We ran HSE06 on Co substituting for In in bixbyite In₂O₃ [Ia3̄] (charge 0, spin 2, on the In site with 6 O at a mean 2.18 Å, about S6 symmetry, nucleus: In with 6 O at 2.13 to 2.23 Å, 3.31 Å from the atom with the most spin, mean of 6 alike) (remark: the isotropic part lacks core polarization) and found that its ¹¹⁵In isotropic hyperfine constant is -1.76 MHz and its anisotropic ¹¹⁵In hyperfine interaction constant b (A∥ = a + 2b) is 0.58 MHz.
We ran DD-PBE0 on HSE06 geometries on Zn on the In site in GaInO₄Zn [P2/m] (Ga and Zn ordered in rows, charge +1, spin 1, on the In site with 6 O at a mean 2.19 Å, about Cs symmetry, nucleus: In with 6 O at 2.16 to 2.23 Å, 3.86 Å from the atom with the most spin, mean of 2 alike) (remark: the isotropic part lacks core polarization) and found that its ¹¹⁵In isotropic hyperfine constant is -25.8 MHz and its anisotropic ¹¹⁵In hyperfine interaction constant b (A∥ = a + 2b) is -0.28 MHz.